First-principles data

[SCAN] Ag4 Ni1 Pt5 (#123): magnetic moment per atom = 0.17 μB per atom
[rMS-RPBEl] S10 Sn4 V1 (#164): magnetic moment per atom = 0.07 μB per atom